W2Mo2S5Te3 (P3m1, no. 156), uniaxial strain ∥ [11-20]: -0.8%; r2SCAN+D3(BJ); mean lateral strain ε_lat: 0.149 %